First-principles data

compound	space group	system	theory	remark	result
N2H4* → NH2NH* + H*, Ir(111), 2.5 Me-amd nm⁻² precoverage	-	1.61 nm² cell, Me-amd: N,N'-dimethylacetamidinate	optB88-vdW//rev-vdW-DF2	not checked against measurements	reaction energy (each species adsorbed separately) -0.10 eV
a 5-atom Mg cluster on Al(111)	-	unreacted with the surface	RPBE	the same calculation in r2SCAN+rVV10 missed its lab check	energy of the heaped or upright form less the flat-lying form 0.30 eV
aqueous In(OH)F(H2O)-NHIn(OH)2(H2O) + HCl reaction (In–N cleavage, InN cluster model)	-	3 additional explicit water molecules, 1 M preassociated etchant, incoming ligand binds to the metal first	PBE0-D3(BJ)/SMD//B3LYP-D4	this method missed its lab check; includes the metal's uptake of water; the metal may hold too few waters; forms with a further bridge, which can be much lower, were left out	Gibbs energy of the second transition state relative to the separated reactants (In-N breaks and H transfer, 25 °C) -34.2 kJ/mol; Gibbs energy of the product complex relative to the separated reactants (25 °C) -101.5 kJ/mol
amorphous Ga-Zn oxide (Ga:Zn = 2:1)	-	O atom (neighbours Ga at 1.86 Å (which has 4 O), Ga at 1.87 Å (4 O), Ga at 1.91 Å (4 O)), defect-free, quenched sample 7, 1 eV broadening, energy scale calibrated to ZnO's measured peak	r2SCAN with a full core hole	not checked against measurements; a learned potential made the glass	peak cross-section of the O K-edge absorption (1st of 2 peaks) 1.26 Mb; peak cross-section of the O K-edge absorption (2nd of 2 peaks) 0.56 Mb
bare β-Si3N4(10-10)	-	Cl atom (bonded to Si of the surface; one of 2 alike) of reacted AlCl3 (split into AlCl (on N) and 2 × Cl (on Si)), coverage 0.76 per nm²	r2SCAN ΔSCF on r2SCAN+rVV10 geometries	not checked against measurements; other products may be lower	core-level Cl 2p3/2 binding-energy shift (relative to Cl bonded to Al in gaseous AlCl3) -0.96 eV; initial-state part of the Cl 2p3/2 shift (relative to Cl bonded to Al in gaseous AlCl3) 0.28 eV; final-state (screening) part of the Cl 2p3/2 shift (relative to Cl bonded to Al in gaseous AlCl3) -1.24 eV
BN	F-43m	H on N's site, charge -2, H relaxed off the site, like an interstitial beside a vacancy	PBEsol (partly with r2SCAN force constants) + T-matrix	not checked against measurements; the defect's scattering is probably a little low; a charged defect's resonance can depend on the cell's size; from a small supercell, whose images affect the defect strongly; rough, as a distortion around the defect is nearly unstable	lowest resonant phonon-scattering frequency (sharp or broad, from the scattering phase shifts) 12 THz
rhombohedral Bi2Se3	R-3m	Sn on Bi's site, with the pure elements as reservoirs	r2SCAN+rVV10 with HSE06 band edges	not checked against measurements	formation energy with Fermi level in mid gap 0.24 eV; most stable charge with Fermi level in mid gap 1 e
the gas-phase dissociative ionization e⁻ + VCpF → VCp⁺ + F + 2 e⁻	-	-	PBE0-D3(BJ)//ωB97X-D3(BJ)	not checked against measurements	thermochemical threshold energy at 0 K 12.15 eV
reaction Mo((CH3)3CN)2(N(CH3)2)2* → Mo((CH3)3CN)2(N(CH3)2)* + N(CH3)2* on Mo(321) precovered with 1.8 (CH3)3CN per nm²	-	lateral cell area: 1.67 nm²	harmonic transition-state theory on r2SCAN+rVV10//rev-vdW-DF2	the same calculation in rev-vdW-DF2 missed its lab check on clean surfaces' barriers; may be too fast, as any rise to the separated fragments isn't counted	log10 of the reaction probability per collision from the gas (300 °C, if the layer doesn't block it) 0.0
fluorinated monoclinic ZrO2(-111) surface at a F coverage of 18.0 nm⁻²	-	ligand transfer F* + SiHCl(CH3)2 → H* + SiFCl(CH3)2, which hands H to a top Zr atom (originally bonded to 5 F and 3 O), A = 1.33 nm² per surface cell	ωB97M-V//r2SCAN+rVV10	not checked against measurements; the starting site has a lower form; the surface is metastable, as it has a lower form	adsorption energy before reaction (negative if bound) -0.66 eV; reaction energy (from the separated reactants to the adsorbed products, before desorption) 0.09 eV; reaction energy (from the separated reactants to the separated products, in the surface's lowest form found) 0.47 eV
NiCl2(a) → NiCl(a) + Cl(a) on Si-terminated NiSi2(111) predosed to a coverage of 6.1 I atoms/nm²	-	lateral cell area: 1.15 nm²	harmonic transition-state theory on rev-vdW-DF2	this method missed its lab check on clean surfaces' barriers; a bond is so stretched that an adsorbate may be little more than its pieces; further bonds break past the saddle	log10 of the forward rate constant in s⁻¹ (200 °C) 11.4; log10 of the forward rate constant in s⁻¹ (300 °C) 11.5; log10 of the forward rate constant in s⁻¹ (400 °C) 11.6
Si(110) surface with all other sites capped by H	-	band of the bend of SiH bonded to three Si (4 modes per cell) at the reacting site after the step H2O(g) → OH* + H* (at two bonded surface atoms (bare Si and bare Si)), A_cell = 1.3 nm²	r2SCAN+rVV10	the product may have lower forms	harmonic wavenumber of the band's lowest mode 614 cm-1; harmonic wavenumber of the band's highest mode 657 cm-1